Simulation summary

## Ta(CH3)3Cl2 + SiH4 → Ta(SiH3)(CH3)3Cl + HCl (silylation, gas phase)
r²SCAN-D4//ωB97X-D3(BJ) results
remark: not checked against measurements; the saddle lies below the separated products
ΔH‡(298 K) relative to separated reactants on the singlet surface: 182.2 kJ mol⁻¹

## the gas-phase reaction Al(CH3CH(CH3)O)(N(CH3)2)2 → AlH(N(CH3)2)2 + CH3C(CH3)O
ωB97M-V//PBE0-D3(BJ) in PySCF results
remark: this method missed its lab check on main-group barriers; the saddle lies below the separated products
one-step enthalpy of activation, 298 K: 150.3 kJ mol⁻¹

## gas-phase ligand-exchange reaction Al(CH3)2Cl + Si2H6 → AlH(CH3)2 + SiH3SiH2Cl
PBE0-D3(BJ)//ωB97X-D3(BJ) results
remark: not checked against measurements; the saddle lies below the separated products
ΔH‡(298 K) relative to separated reactants on the singlet surface: 65.2 kJ mol⁻¹

## gas-phase reaction SiH3Et → SiH2 + C2H6
ωB97M-V//PBE0-D3(BJ) results
remark: this method missed its lab check
Δ‡H at 298 K (one step): 292.0 kJ mol⁻¹
Gibbs free energy of activation at 298 K and 1 bar (one step): 289 kJ mol⁻¹
Gibbs free energy of activation at 500 K and 1 bar (one step): 287 kJ mol⁻¹
Gibbs free energy of activation at 700 K and 1 bar (one step): 286 kJ mol⁻¹

## gas-phase reaction Si(CH3)3(NHSi(CH3)3) + cyclo[OSiH2OSiH2OSiH2OSiH2] → Si(CH3)3(NHSiH2OSiH2OSiH2OSiH2OSi(CH3)3), second reactant: a molecular model of a siloxane ring of four Si; surface modeled: silica
r²SCAN-D4//ωB97X-D3(BJ) results
remark: not checked against measurements
ΔH‡(298 K) relative to separated reactants on the singlet surface: 115.5 kJ mol⁻¹

## gas-phase abstraction SiH(N(CH3)2)3 + OH → Si(N(CH3)2)3 + H2O
r²SCAN-D4//ωB97X-D3(BJ) results
remark: the same calculation in ωB97M-V missed its lab check on activation energies
activation enthalpy ΔH‡ at 298 K for the doublet pathway from isolated reactants: -35.1 kJ mol⁻¹

## gas-phase reaction Hf(MeCp)2(CH3)2 + Si(NH2)4 → Hf(NHSi(NH2)3)(MeCp)(CH3)2 + MeCpH, second reactant: a molecular model of an amino group; surface modeled: silicon nitride; MeCpH: 1-methylcyclopentadiene
PBE0-D3(BJ)//ωB97X-D3(BJ) results
remark: not checked against measurements; another of the model's groups binds in the highest saddle, which may lie too low
ΔH‡(298 K) relative to separated reactants on the singlet surface: 79.0 kJ mol⁻¹

## abstraction reaction Al(CH3)2Cl + H → Al(CH3)2 + HCl in the gas phase
PW6B95-D3(BJ)//ωB97X-D3(BJ) results
remark: the same calculation in ωB97M-V missed its lab check on activation energies; the saddle lies below the separated products
activation enthalpy ΔH‡ at 298 K for the doublet pathway from isolated reactants: 66.3 kJ mol⁻¹

## gas-phase reaction CoCp(CO)2 + Si(OH)4 → Co(OSi(OH)3)(CO)2 + CpH, second reactant: a molecular model of a silanol, in a model with no Si-H; surface modeled: silica
r²SCAN-D4//ωB97X-D3(BJ) results
remark: not checked against measurements; the saddle lies below the separated products
enthalpic barrier at 298 K from infinitely separated reactants along the triplet reaction path: 115.4 kJ mol⁻¹

## gas-phase reaction CH3CHNH → CH3CN + H2
CCSD(T)//PBE0-D3(BJ) results
remark: the same calculation in ωB97M-V missed its lab check on main-group barriers
one-step enthalpy of activation, 298 K: 388.1 kJ mol⁻¹

## the gas-phase reaction SiI3N(C(CH3)(NCH3))(CH3) → CH3NC(CH3)NCH2 + SiHI3
optB88-vdW//PBE0-D3(BJ) results
remark: the same calculation in ωB97M-V missed its lab check on main-group barriers
one-step enthalpy of activation, 298 K: 203.9 kJ mol⁻¹

## gas-phase reaction Rh(Me-amd)(C2H4)2 + H2 → RhH(C2H4)2 + HMe-amd, Me-amd: N,N'-dimethylacetamidinato
ωB97M(2)//PBE0-D3(BJ) results
remark: not checked against measurements; the saddle lies below the separated products; oxidative addition wasn't searched
enthalpy of activation at 298 K (one step, relative to separated reactants): 73.3 kJ mol⁻¹

## gas-phase reaction MoOCl4 + HOSiH2OSiH2OH → Mo(OSiH2OSiH2OH)(OH)Cl4, second reactant: a molecular model of a pair of neighbouring silanols; surface modeled: silica
ωB97M-V//ωB97X-D3(BJ) (ωB97X-V for some structures) results
remark: not checked against measurements; a proton relay through the neighboring OH wasn't searched, and can be far lower
ΔH‡(298 K) relative to separated reactants on the singlet surface: 96.7 kJ mol⁻¹

## the gas-phase reaction Si(iBu)(OMe)3 → SiH(OMe)3 + Me2C=CH2
PBE0-D3(BJ) results
remark: not checked against measurements
Δ‡H at 298 K (one step): 292.1 kJ mol⁻¹
ΔS‡ (298 K, 1 bar), one step: -22 J/(mol K)

## the gas-phase reaction MoH2Cp2 + Si(OH)2(OSiH3)2 → MoH(OSi(OH)(OSiH3)2)Cp2 + H2, second reactant: a molecular model of a geminal silanol; surface modeled: silica
PW6B95-D3(BJ)//ωB97X-D3(BJ) results
remark: not checked against measurements
ΔH‡(298 K) relative to separated reactants on the singlet surface: 141.3 kJ mol⁻¹

## the gas-phase ligand exchange IrCl3 + Zn(C2H5)2 → Ir(C2H5)Cl2 + Zn(C2H5)Cl
PBE0-D3(BJ)//ωB97X-D3(BJ) results
remark: not checked against measurements; strong spin-orbit coupling is left out
enthalpic barrier at 298 K from infinitely separated reactants along the triplet reaction path: -66.2 kJ mol⁻¹